DFT results

Calculations on Ti₄CuGa₅ [P4/mmm] with r2SCAN yield a mean surface energy of the equilibrium shape of 1.47 J/m², a flatness of the equilibrium shape of 1.013, an elongation of the equilibrium shape of 1, a sphericity of the equilibrium shape of 0.93 and a formation energy of a 5 nm particle of -0.256 eV per atom.
Calculations on the (010) surface of NbSeOF7 [Pnma] with r2SCAN+rVV10 yield a surface energy of 0.2 J/m2.